{"compound": "MgCdSn₂As₄", "space_group": "I-4, no. 82", "system": "at 600 K", "method": "r²SCAN+rVV10", "κ_lat (a axis) [W/(m K)]": 3.4, "phonon thermal conductivity along b [W/(m K)]": 3.4, "κ_lat (c axis) [W/(m K)]": 3.2}
{"compound": "ZnBeS₂", "space_group": "Pna2₁, no. 33", "system": "at 600 K", "method": "DFT (r2SCAN)", "lattice thermal conductivity (kL) [W/(m K)]": 7.9, "lattice thermal conductivity without isotope scattering [W/(m K)]": 8.0, "κph with boundary scattering for 100 nm grains [W/(m K)]": 3.7, "thermal diffusivity of the lattice [mm²/s]": 3.4, "heat capacity at constant volume (Cv) [MJ/(m³ K)]": 2.33, "heat-capacity-weighted anharmonic linewidth-to-frequency ratio in percent": 1.7}
{"compound": "Ba2MgAsP", "space_group": "Cmc21", "system": "at 300 K", "method": "r²SCAN+rVV10", "lattice thermal conductivity (kL) [W/(m K)]": 2.5, "lattice thermal conductivity without isotope scattering [W/(m K)]": 2.5, "κph with boundary scattering for 100 nm grains [W/(m K)]": 1.6, "thermal diffusivity of the lattice [mm²/s]": 1.9, "heat capacity at constant volume (Cv) [MJ/(m³ K)]": 1.26, "heat-capacity-weighted anharmonic linewidth-to-frequency ratio in percent": 1.8}
{"compound": "ZnPtTeO₆", "space_group": "P4₂nm, no. 102", "system": "at 600 K", "method": "DFT (r2SCAN)", "lattice thermal conductivity (kL) [W/(m K)]": 7.8, "lattice thermal conductivity without isotope scattering [W/(m K)]": 7.9, "κph with boundary scattering for 100 nm grains [W/(m K)]": 5.8, "thermal diffusivity of the lattice [mm²/s]": 2.3, "heat capacity at constant volume (Cv) [MJ/(m³ K)]": 3.45, "heat-capacity-weighted anharmonic linewidth-to-frequency ratio in percent": 2.1}
{"compound": "InSnSe", "space_group": "P-3m1, no. 164", "system": "at 300 K", "method": "r²SCAN+rVV10", "remark": "metallic, and in good metals electrons carry most of the heat; the lattice part leaves out scattering by electrons, so may be too high", "lattice thermal conductivity (kL) [W/(m K)]": 4.2, "lattice thermal conductivity without isotope scattering [W/(m K)]": 4.2, "κph with boundary scattering for 100 nm grains [W/(m K)]": 2.7, "thermal diffusivity of the lattice [mm²/s]": 3.3, "heat capacity at constant volume (Cv) [MJ/(m³ K)]": 1.27, "heat-capacity-weighted anharmonic linewidth-to-frequency ratio in percent": 1.5}
{"compound": "Zn₂Mn₃O₈", "space_group": "P6₃mc, no. 186", "system": "at 300 K", "method": "r²SCAN+U", "lattice thermal conductivity (kL) [W/(m K)]": 13, "lattice thermal conductivity without isotope scattering [W/(m K)]": 14, "κph with boundary scattering for 100 nm grains [W/(m K)]": 7.5, "thermal diffusivity of the lattice [mm²/s]": 4.6, "heat capacity at constant volume (Cv) [MJ/(m³ K)]": 2.94, "heat-capacity-weighted anharmonic linewidth-to-frequency ratio in percent": 1.0}
{"compound": "Cs₂P₂S₆", "space_group": "Immm, no. 71", "system": "at 300 K", "method": "r²SCAN+rVV10", "lattice thermal conductivity (kL) [W/(m K)]": 0.78, "lattice thermal conductivity without isotope scattering [W/(m K)]": 0.79, "κph with boundary scattering for 100 nm grains [W/(m K)]": 0.66, "thermal diffusivity of the lattice [mm²/s]": 0.64, "heat capacity at constant volume (Cv) [MJ/(m³ K)]": 1.22, "heat-capacity-weighted anharmonic linewidth-to-frequency ratio in percent": 4.3}
{"compound": "HgZnSe₂", "space_group": "P-4m2, no. 115", "system": "at 300 K", "method": "r²SCAN+rVV10", "lattice thermal conductivity (kL) [W/(m K)]": 1.5, "lattice thermal conductivity without isotope scattering [W/(m K)]": 1.5, "κph with boundary scattering for 100 nm grains [W/(m K)]": 1.2, "thermal diffusivity of the lattice [mm²/s]": 0.93, "heat capacity at constant volume (Cv) [MJ/(m³ K)]": 1.56, "heat-capacity-weighted anharmonic linewidth-to-frequency ratio in percent": 5.2}
{"compound": "BiGa₂Al(BO₃)₄", "space_group": "C2, no. 5", "system": "at 600 K", "method": "DFT (r2SCAN)", "lattice thermal conductivity (kL) [W/(m K)]": 3.4, "lattice thermal conductivity without isotope scattering [W/(m K)]": 3.5, "κph with boundary scattering for 100 nm grains [W/(m K)]": 3.0, "thermal diffusivity of the lattice [mm²/s]": 0.94, "heat capacity at constant volume (Cv) [MJ/(m³ K)]": 3.64, "heat-capacity-weighted anharmonic linewidth-to-frequency ratio in percent": 3.2}
{"compound": "LaMg₃As₃", "space_group": "R-3, no. 148", "system": "at 300 K", "method": "r²SCAN+rVV10", "κ_lat (a axis) [W/(m K)]": 4.2, "phonon thermal conductivity along b [W/(m K)]": 4.2, "κ_lat (c axis) [W/(m K)]": 4.2}
{"compound": "Sr₂Cu₃O₄Cl₂", "space_group": "I4/mmm, no. 139", "system": "at 300 K", "method": "DFT (r2SCAN)", "κ_lat (a axis) [W/(m K)]": 5.5, "phonon thermal conductivity along b [W/(m K)]": 5.5, "κ_lat (c axis) [W/(m K)]": 1.3}
{"compound": "Cs₂NaAsO₄", "space_group": "P2₁/m, no. 11", "system": "at 300 K", "method": "DFT (r2SCAN)", "κ_lat (a axis) [W/(m K)]": 0.85, "phonon thermal conductivity along b [W/(m K)]": 0.91, "κ_lat (c axis) [W/(m K)]": 0.76}
{"compound": "Ba₇Ti₂Ta₄O₂₁", "space_group": "R-3m, no. 166", "system": "at 600 K", "method": "DFT (r2SCAN)", "lattice thermal conductivity (kL) [W/(m K)]": 2.0, "lattice thermal conductivity without isotope scattering [W/(m K)]": 2.0, "κph with boundary scattering for 100 nm grains [W/(m K)]": 1.8, "thermal diffusivity of the lattice [mm²/s]": 0.74, "heat capacity at constant volume (Cv) [MJ/(m³ K)]": 2.77, "heat-capacity-weighted anharmonic linewidth-to-frequency ratio in percent": 4.5}
{"compound": "V₃OF₅", "space_group": "C2/m, no. 12", "system": "at 300 K", "method": "r²SCAN+U", "κ_lat (a axis) [W/(m K)]": 11, "phonon thermal conductivity along b [W/(m K)]": 8.4, "κ_lat (c axis) [W/(m K)]": 8.5}
{"compound": "Fe₃O₂(PO₄)₂", "space_group": "P2₁/c, no. 14", "system": "at 300 K", "method": "r²SCAN+U", "lattice thermal conductivity (kL) [W/(m K)]": 3.2, "lattice thermal conductivity without isotope scattering [W/(m K)]": 3.2, "κph with boundary scattering for 100 nm grains [W/(m K)]": 2.5, "thermal diffusivity of the lattice [mm²/s]": 1.3, "heat capacity at constant volume (Cv) [MJ/(m³ K)]": 2.46, "heat-capacity-weighted anharmonic linewidth-to-frequency ratio in percent": 2.7}
{"compound": "IrGeP", "space_group": "Pmn2₁, no. 31", "system": "at 600 K", "method": "DFT (r2SCAN)", "κ_lat (a axis) [W/(m K)]": 13, "phonon thermal conductivity along b [W/(m K)]": 12, "κ_lat (c axis) [W/(m K)]": 14}
{"compound": "NiPtGeO₆", "space_group": "P-31c, no. 163", "system": "at 600 K", "method": "r²SCAN+U", "remark": "metallic, and in good metals electrons carry most of the heat; the lattice part leaves out scattering by electrons, so may be too high", "κ_lat (a axis) [W/(m K)]": 6.5, "phonon thermal conductivity along b [W/(m K)]": 6.5, "κ_lat (c axis) [W/(m K)]": 3.9}
{"compound": "SrSbF₇", "space_group": "P-1, no. 2", "system": "at 300 K", "method": "DFT (r2SCAN)", "lattice thermal conductivity (kL) [W/(m K)]": 0.97, "lattice thermal conductivity without isotope scattering [W/(m K)]": 0.97, "κph with boundary scattering for 100 nm grains [W/(m K)]": 0.88, "thermal diffusivity of the lattice [mm²/s]": 0.42, "heat capacity at constant volume (Cv) [MJ/(m³ K)]": 2.31, "heat-capacity-weighted anharmonic linewidth-to-frequency ratio in percent": 5.7}
{"compound": "SrHgO₂", "space_group": "R-3m, no. 166", "system": "at 600 K", "method": "DFT (r2SCAN)", "lattice thermal conductivity (kL) [W/(m K)]": 5.3, "lattice thermal conductivity without isotope scattering [W/(m K)]": 5.3, "κph with boundary scattering for 100 nm grains [W/(m K)]": 3.6, "thermal diffusivity of the lattice [mm²/s]": 2.7, "heat capacity at constant volume (Cv) [MJ/(m³ K)]": 1.96, "heat-capacity-weighted anharmonic linewidth-to-frequency ratio in percent": 5.3}
{"compound": "Ta₅Ge₃", "space_group": "I4/mcm, no. 140", "system": "at 600 K", "method": "DFT (r2SCAN)", "remark": "metallic, and in good metals electrons carry most of the heat; by r2SCAN, their part is 22 W/(m K) at 300 K; the lattice part leaves out scattering by electrons, so may be too high", "lattice thermal conductivity (kL) [W/(m K)]": 3.5, "lattice thermal conductivity without isotope scattering [W/(m K)]": 3.6, "κph with boundary scattering for 100 nm grains [W/(m K)]": 2.7, "thermal diffusivity of the lattice [mm²/s]": 1.4, "heat capacity at constant volume (Cv) [MJ/(m³ K)]": 2.48, "heat-capacity-weighted anharmonic linewidth-to-frequency ratio in percent": 1.6}
{"compound": "Mg₂Sc₃CrS₈", "space_group": "R-3m, no. 166", "system": "at 600 K", "method": "DFT (r2SCAN)", "lattice thermal conductivity (kL) [W/(m K)]": 5.4, "lattice thermal conductivity without isotope scattering [W/(m K)]": 5.4, "κph with boundary scattering for 100 nm grains [W/(m K)]": 3.3, "thermal diffusivity of the lattice [mm²/s]": 2.8, "heat capacity at constant volume (Cv) [MJ/(m³ K)]": 1.92, "heat-capacity-weighted anharmonic linewidth-to-frequency ratio in percent": 2.3}
{"compound": "manganese selenate", "space_group": "Cmcm, no. 63", "system": "at 600 K", "method": "r²SCAN+U", "κ_lat (a axis) [W/(m K)]": 2.9, "phonon thermal conductivity along b [W/(m K)]": 1.9, "κ_lat (c axis) [W/(m K)]": 2.2}
{"compound": "arsenopyrite iron sulfarsenide", "system": "at 300 K", "method": "DFT (r2SCAN)", "lattice thermal conductivity (kL) [W/(m K)]": 30, "lattice thermal conductivity without isotope scattering [W/(m K)]": 31, "κph with boundary scattering for 100 nm grains [W/(m K)]": 15, "thermal diffusivity of the lattice [mm²/s]": 12, "heat capacity at constant volume (Cv) [MJ/(m³ K)]": 2.48, "heat-capacity-weighted anharmonic linewidth-to-frequency ratio in percent": 0.25}
{"compound": "SrLaZnRuO6", "space_group": "Pc", "system": "at 600 K", "method": "DFT (r2SCAN)", "lattice thermal conductivity (kL) [W/(m K)]": 1.8, "lattice thermal conductivity without isotope scattering [W/(m K)]": 1.8, "κph with boundary scattering for 100 nm grains [W/(m K)]": 1.6, "thermal diffusivity of the lattice [mm²/s]": 0.57, "heat capacity at constant volume (Cv) [MJ/(m³ K)]": 3.16, "heat-capacity-weighted anharmonic linewidth-to-frequency ratio in percent": 7.2}